First-principles data

orthorhombic Pca2₁ HfO2 with Zr on 50% of cation sites, the dopants ordered in consecutive neighbouring cation planes perpendicular to the polar phase's a axis, no external stress, supercell composition Hf16Zr16O64 | r²SCAN+rVV10 | lattice constant a 5.251 Å | lattice constant b 5.039 Å | lattice constant c 5.062 Å
clean ruthenium (0001) surface, tricarbonyl(trimethylenemethane)ruthenium adsorbed on a full inhibitor layer of 3-hexyne (bound by hexyne → C6H9* + ½ H2; 3.2 per nm²), less one molecule per cell,, 1.57 nm² of surface per supercell | transition-state theory on r²SCAN+rVV10 (remark: not checked against measurements; with estimated vibrations) | log10 of the rate constant of molecular desorption in s⁻¹ (150 °C) 12.4
amorphous In-Ga-Zn-O (In:Ga:Zn = 1:1:2), Zn atom (bonded to 4 O at 1.90 to 2.26 Å), melt-quench model no. 4, without defects | r²SCAN (remark: such values missed their lab check; a learned potential made the glass) | quadrupole coupling C_Q of ⁶⁷Zn 37.4 MHz | field-gradient asymmetry η 0.81
2×1-reconstructed Ge(001), otherwise H-terminated, reaction Br* + H* → HBr(g) (recombinative desorption) at the two atoms of one dimer (Ge-Br and Ge-H), slab model with a 2.56 nm² lateral cell | RPBE//r²SCAN+rVV10 (remark: r2SCAN+rVV10 missed its lab check on barriers; the saddle may be that of another motion) | activation barrier 1.59 eV | reverse barrier (from the adsorbed products) -0.01 eV | overall barrier (largest rise from any state to a later one, desorption included) 1.61 eV
bare Pt(111), tetrakis(dimethylamido)hafnium adsorbed on a full inhibitor layer of ethanol (bound by EtOH → C2H5O* + ½ H2; 4.2 per nm²), less one molecule per cell,, 1.67 nm² cell | transition-state theory on rev-vdW-DF2//r²SCAN+rVV10 (remark: not checked against measurements; with estimated vibrations) | Arrhenius activation energy of molecular desorption (250 °C) 1.16 eV | log10 of the rate constant of molecular desorption in s⁻¹ (150 °C) 9.1 | log10 of the rate constant of molecular desorption in s⁻¹ (250 °C) 11.8
Ni2Si (Pnma), interstitial F, most stable site, F next to 1 Si and 3 Ni, F taken from F2 gas | PBEsol on rescaled r²SCAN geometries (remark: not checked against measurements) | solution energy (without zero-point energy) 1.30 eV | solution energy (with zero-point energy from r2SCAN) 1.33 eV
amorphous In-Ga-Zn-O (In:Ga:Zn = 4:1:1), O atom (neighbours In at 2.06 Å (which has 6 O), In at 2.07 Å (5 O), In at 2.18 Å (6 O)), melt-quench model no. 1, without defects | r²SCAN ΔSCF (remark: not checked against measurements; a learned potential made the glass) | core-level O 1s binding-energy shift (relative to its element's mean in the defect-free film) -0.15 eV
HI* + O* → OH* + I* on an Al-terminated Al3Ta(110) slab | rev-vdW-DF2 (remark: this method missed its lab check; the path may rise further; only an estimate, as no saddle converged; the top lies below the separated reactants or products) | activation barrier from the separately adsorbed reactants -0.01 eV
gaseous RhCp⁻, quartet, anion of: (cyclopentadienyl)rhodium | ωB97X-D3(BJ) | zero-point energy 2.244 eV
cubic boron nitride, Al replacing B (Al_{B}), charge state q = 0 | PBEsol (partly with r²SCAN force constants) + T-matrix (remark: not checked against measurements) | resonant phonon-scattering frequency 10 THz
bare non-crystalline InGaZnO4, surface Zn atom (bonded to 3 O, and to O of the adsorbate; 1.6 Å below the adsorbate-free surface's top heavy atom) beside intact adsorbed Si(OEt)4, adsorbate coverage of 0.86 per nm² | PBEsol ΔSCF on r²SCAN+rVV10 geometries (remark: its lab check passed, but had no case like this; one small patch, and a learned potential made the glass; its calibration, in a metal, may not carry over; at best metastable, as a reacted form is lower) | core-level Zn 2p3/2 binding energy (from the vacuum level of the adsorbate-free surface, calibrated to one measured line) 1027.18 eV
Si–Ge bond cleavage in SiH2(GeH3)-GeH3 (SiGe cluster model) by OH⁻ and N(CH3)4⁺ in aqueous solution, with 3 extra water molecules treated explicitly, 1 mol L⁻¹ preassembled etchant, via an associative pathway | PBE0-D3(BJ)/SMD//B3LYP-D4 (remark: this method missed its lab check; a structure keeps a stray imaginary mode; the vibrations don't confirm a saddle) | Gibbs energy of the first transition state relative to the separated reactants (Si-O forms, 25 °C) 50.7 kJ/mol
O vacancy with added N near the amorphous HfO2/amorphous In3GaZn2O8 interface, in the amorphous In3GaZn2O8, 6.4 Å away from interface 1 | HSE06 (remark: one site in one model; this method missed its lab check) | isotropic N-14 hyperfine coupling of the atom with the most spin (charge state +3) 23.3 MHz
gaseous GeH2(OMe), name: dihydrido(methoxo)germanium | binary-encounter-Bethe (BEB) theory on Hartree-Fock orbitals with an ωB97M-V threshold (remark: not checked against measurements) | electron-impact ionization rate coefficient (Maxwellian electrons, kT = 2 eV) 3.1e-16 m³/s | electron-impact ionization rate coefficient (Maxwellian electrons, kT = 3 eV) 2e-15 m³/s | electron-impact ionization rate coefficient (Maxwellian electrons, kT = 5 eV) 1.2e-14 m³/s | electron-impact ionization rate coefficient (Maxwellian electrons, kT = 10 eV) 5.9e-14 m³/s
beta-silicon nitride (P63/m), In replacing Si (In_{Si}), charge state -1, free-carrier scattering neglected, defect concentration 1 × 10²⁰ cm⁻³, directionally averaged | HSE06 (partly with r²SCAN force constants) + T-matrix and Boltzmann transport (remark: the same calculation in r2SCAN missed its lab check on dopants that give free carriers; the defect's scattering is probably a little low; may not be converged in the phonon mesh; this method makes the pure crystal's conductivity far too high; a defect's relative effect may be much too large) | reduction of the lattice thermal conductivity at 300 K 69 %
aminated monoclinic HfO2(001), with 3.8 bridging NH2 and 3.8 bridging OH per nm², C atom (in C2H3O2; bonded to 2 O and C) of reacted acetic acid (split into C2H3O2 (on Hf) and H (on N)), coverage 0.95 per nm² | PBEsol ΔSCF on r²SCAN+rVV10 geometries (remark: not checked against measurements; the surface is metastable, as it has a lower form; other products may be lower; less sure, as electrons probably drifted into a level that the hole pulls down) | core-level C 1s binding-energy shift (relative to C bonded to 2 O and C in gaseous AcOH) -2.17 eV